{"formula": "BrOY", "sg": "P4/nmm", "xc": "PBEsol", "remark": "without LO-TO splitting", "highest zone-center phonon [cm-1]": 541}
{"formula": "CaO5Sn2", "sg": "C2/c", "xc": "r2SCAN", "remark": "without LO-TO splitting", "highest zone-center phonon [cm-1]": 789}
{"formula": "CGe4Si5", "sg": "I-4m2", "case": "at 12 GPa", "xc": "PBEsol", "remark": "without LO-TO splitting", "highest zone-center phonon [cm-1]": 571}
{"formula": "Ba2C4CaCdO12", "sg": "Pm", "xc": "r2SCAN", "remark": "without LO-TO splitting", "highest zone-center phonon [cm-1]": 1529}
{"formula": "As2Ni2Ti", "sg": "P-3m1", "xc": "PBEsol", "remark": "without LO-TO splitting", "highest zone-center phonon [cm-1]": 293}
{"formula": "B6Gd", "sg": "Pm-3m", "xc": "PBEsol", "remark": "without LO-TO splitting", "highest zone-center phonon [cm-1]": 1347, "experimental value": "highest zone-centre phonon = 1279 cm⁻¹ (A1g mode, Raman)"}
{"formula": "AlBaMgSn2", "sg": "I-4m2", "xc": "r2SCAN", "remark": "without LO-TO splitting", "highest zone-center phonon [cm-1]": 245}
{"formula": "AlMg4Zn", "sg": "I422", "xc": "HSE06", "remark": "without LO-TO splitting", "highest zone-center phonon [cm-1]": 308}
{"formula": "AsGaIn3P3", "sg": "Amm2", "case": "+1% biaxial strain in the (001) plane", "xc": "SevenNet-0 (machine-learned potential)", "remark": "without LO-TO splitting", "highest zone-center phonon [cm-1]": 317}
{"formula": "In4P3Sb", "sg": "I-42m", "xc": "GFN1-xTB (tight binding)", "remark": "without LO-TO splitting", "highest zone-center phonon [cm-1]": 336}
{"formula": "Rb2PbZnF6", "sg": "Fm-3m", "xc": "vdW-DF", "remark": "without LO-TO splitting", "highest zone-center phonon [cm-1]": 455}
{"formula": "PSc3Te2", "sg": "I4/mmm", "xc": "PBEsol", "remark": "without LO-TO splitting", "highest zone-center phonon [cm-1]": 411}
{"formula": "HgNi", "sg": "Pm-3m", "case": "on the lattice of AuNi", "xc": "r2SCAN", "remark": "without LO-TO splitting", "highest zone-center phonon [cm-1]": 214}
{"formula": "AlNi2", "sg": "Cmc21", "case": "at 2.5 GPa", "xc": "MACE-MPA-0 (machine-learned potential)", "remark": "without LO-TO splitting", "highest zone-center phonon [cm-1]": 356}
{"formula": "CGe6Sn", "sg": "P3m1", "case": "+2.25% uniaxial strain along [0001]", "xc": "MACE-MPA-0 (machine-learned potential)", "remark": "without LO-TO splitting", "highest zone-center phonon [cm-1]": 425}
{"formula": "HfS2Sn", "sg": "R-3m", "xc": "rev-vdW-DF2", "remark": "without LO-TO splitting", "highest zone-center phonon [cm-1]": 341}
{"formula": "F6LiRu", "sg": "P312", "xc": "SevenNet-0 (machine-learned potential)", "remark": "without LO-TO splitting", "highest zone-center phonon [cm-1]": 604}
{"formula": "AgH6InRu", "sg": "P312", "xc": "PBEsol", "remark": "without LO-TO splitting", "highest zone-center phonon [cm-1]": 1822}
{"formula": "BiRb2S4Y", "sg": "P2/m", "case": "at 4 GPa", "xc": "HSE06", "remark": "without LO-TO splitting", "highest zone-center phonon [cm-1]": 285}
{"formula": "CoIr2Ni", "sg": "C2/m", "xc": "MACE-MPA-0 (machine-learned potential)", "remark": "without LO-TO splitting", "highest zone-center phonon [cm-1]": 229}
{"formula": "Ag2BaInSn", "sg": "Imm2", "xc": "PBEsol", "remark": "without LO-TO splitting", "highest zone-center phonon [cm-1]": 162}
{"formula": "AsF5Rb2", "sg": "I4mm", "case": "on the lattice of Cs2AsF5", "xc": "PBEsol", "remark": "without LO-TO splitting", "highest zone-center phonon [cm-1]": 594}
{"formula": "TaWTi2C4", "sg": "Pmm2", "xc": "PET-OMat-S (machine-learned potential)", "remark": "without LO-TO splitting", "highest zone-center phonon [cm-1]": 700}
{"formula": "Cd3Hg2Se5", "sg": "R3m", "xc": "r2SCAN", "remark": "without LO-TO splitting", "highest zone-center phonon [cm-1]": 192}